DFT results

Formula, Space group, System, Functional, Energy of substitution [eV]
InAl4P3As2, "Imm2, #44", "Ge-for-Al substitution (Ge(Al)) (site 3 of 4), substitution level 1/12", r2SCAN, 2.32
MgZnO2, P4/mmm, "Al substituting for Mg, 1 in 8", PET-OMat-S (machine-learned potential), 1.22